{"formula": "Al1 As1 Se1 Zn1", "sg": "Pmn21, orthorhombic", "xc": "DFT (r2SCAN)", "Eb (hydrogenic donor) [meV]": 19.2, "aB* of a hydrogen-like donor [Å]": 37.5, "static dielectric constant for point-charge screening": 10.0}